According to PBE, the PtPdSi₂(010) surface [#26] (film thickness 12.2 Å) has a mean nearest-neighbour (NN) spacing of 2.423 Å, a distance between the top and bottom atomic planes of the slab of 10.95 Å and a minimum distance between any two atoms of 2.392 Å. At the PBE level, the wurtzite gallium arsenide(101̄0) surface [#186] (film thickness 14.0 Å) shows a mean nearest-neighbour (NN) spacing of 2.459 Å, a distance between the top and bottom atomic planes of the slab of 12.22 Å and a minimum distance between any two atoms of 2.390 Å. At the PBEsol level, the LiCrPBr(112̄0) surface [#156] (film thickness 5.3 Å) shows a mean nearest-neighbour (NN) spacing of 2.348 Å, a distance between the top and bottom atomic planes of the slab of 4.649 Å and a minimum distance between any two atoms of 2.203 Å. According to PBEsol, the (001) surface of HfTiO4 [P2/c] (5.1 Å film) has a mean nearest-neighbour (NN) spacing of 1.914 Å, a distance between the top and bottom atomic planes of the slab of 3.526 Å and a minimum distance between any two atoms of 1.808 Å.